Computed values

HISS predicts that the (10-10) surface of hexagonal YPd<sub>2</sub>Si (P6<sub>3</sub>/mmc, no. 194) (3.7 Å thick film) (remark: doubtful: it includes the strain energy of another functional's geometry) has a surface energy of 1.7 J/m2. optPBE-vdW predicts that the (100) surface of RaCrS2 (P4/nmm) (9.2 Å film) (remark: doubtful: it includes the strain energy of another functional's geometry) has a surface energy of 0.7 J/m2. r²SCAN gives the (10-10) surface of Sc2HfZn6 (P6/mmm) (6.4 Å film) a surface energy of 1.7 J/m2. MACE-MPA-0 (machine-learned potential) gives the (110) surface of tetragonal LaSc<sub>2</sub>In<sub>3</sub> (P4/mmm, no. 123) (10.2 Å thick film) a surface energy of 0.8 J/m2. r²SCAN gives the (010) surface of orthorhombic WMoIrAg (Pmm2, no. 25) (20.2 Å thick film) a surface energy of 2.2 J/m2. HSE gives the (100) surface of K5AuI4 (I4/mmm) (9.8 Å film) a surface energy of 0.2 J/m2. LDA predicts that the (110) surface of Ga-III (10.0 Å thick film) (remark: doubtful: it includes the strain energy of another functional's geometry) has a surface energy of 0.8 J/m2. In the lab, Ga (Cmce) shows a mean surface energy of 0.767 J/m² (283 to 293 K). MACE-MPA-0 (machine-learned potential) predicts that the (11-20) surface of BaCaAu2As2 (P-3m1) (6.7 Å film) has a surface energy of 0.7 J/m2. LDA predicts that the (10-10) surface of hexagonal Mg<sub>2</sub>Ga (P-62m, no. 189) (13.4 Å thick film) (remark: doubtful: it includes the strain energy of another functional's geometry) has a surface energy of 0.9 J/m2. GGA-PBEsol gives the (001) surface of θ-CuGa<sub>2</sub> (11.5 Å thick film) a surface energy of 1.1 J/m2. HSE12 gives the (11-20) surface of trigonal TiNb<sub>2</sub>Ru<sub>3</sub> (P-3m1, no. 164) (8.8 Å thick film) (remark: doubtful: it includes the strain energy of another functional's geometry) a surface energy of 2.2 J/m2. LDA predicts that the (110) surface of tetragonal Ru<sub>3</sub>CoNiAl<sub>5</sub> (P4mm, no. 99) (8.3 Å thick film) (remark: doubtful: it includes the strain energy of another functional's geometry) has a surface energy of 2.5 J/m2. GGA-PBEsol gives the (100) surface of tetragonal Cs<sub>2</sub>RbNbOF<sub>5</sub> (I4mm, no. 107) (13.3 Å thick film) a surface energy of 0.2 J/m2. vdW-DF3-opt1 predicts that the (10-11) surface of trigonal Cu<sub>4</sub>Al (P-3m1, no. 164) (9.0 Å thick film) (remark: doubtful: it includes the strain energy of another functional's geometry) has a surface energy of 1.5 J/m2. r²SCAN gives the (10-10) surface of trigonal CrFe<sub>3</sub>Sb<sub>4</sub> (P-3m1, no. 164) (6.8 Å thick film) (remark: doubtful: it includes the strain energy of another functional's geometry) a surface energy of 0.9 J/m2. PET-OMat-S (machine-learned potential) gives the (10-10) surface of trigonal Y<sub>2</sub>ZrN<sub>3</sub> (P-3m1, no. 164) (8.7 Å thick film) a surface energy of 1.9 J/m2. r2SCAN+D4 gives the (001) surface of Sr3In2P4 (Pnnm) (6.4 Å film) a surface energy of 1.0 J/m2. vdW-DF-C09 gives the (010) surface of monoclinic ZnSnPSb (Cc, no. 9) (8.4 Å thick film) (remark: doubtful: it includes the strain energy of another functional's geometry) a surface energy of 0.7 J/m2. MACE-MPA-0 (machine-learned potential) predicts that the (100) surface of BaCoSi (P4/nmm) (5.8 Å film) has a surface energy of 0.8 J/m2. SevenNet-l3i5 (machine-learned potential) gives the (001) surface of cubic TaGe (P2<sub>1</sub>3, no. 198) (12.7 Å thick film) a surface energy of 1.5 J/m2. HSE predicts that the (110) surface of ScZrRh2 (Fm-3m) (4.6 Å film) (remark: doubtful: it includes the strain energy of another functional's geometry) has a surface energy of 1.5 J/m2. PET-OMat-S (machine-learned potential) gives the (100) surface of Hf8Si (I4/mmm) (9.3 Å film) a surface energy of 1.8 J/m2. r²SCAN gives the (010) surface of MnFe5Co2 (Cmm2) (5.9 Å film) (remark: doubtful: the cell isn't fully relaxed) a surface energy of 2.4 J/m2. MACE-MPA-0 (machine-learned potential) predicts that the (100) surface of tetragonal Ag<sub>2</sub>AuVS<sub>4</sub> (I-42m, no. 121) (13.8 Å thick film) has a surface energy of 0.1 J/m2.